Simulation summary

Task: estimate the r²SCAN result for interstitial Ir in 4H-SiC (P63mc) (4H polytype, charge +3) (remark: such values missed their lab check; the frozen core may make Si's shifts 10 to 20% too large).
Answer: ΔEB(Si 2p) relative to the perfect crystal (initial state, mean of 3 atoms 2.2 Å from the defect centre) 2.27 eV, ΔEB(Si 2p) relative to the perfect crystal (initial state, mean of 3 atoms 2.7 Å from the defect centre) 1.45 eV and ΔEB(Si 2p) relative to the perfect crystal (initial state, mean of 3 atoms 3.6 Å from the defect centre) 1.12 eV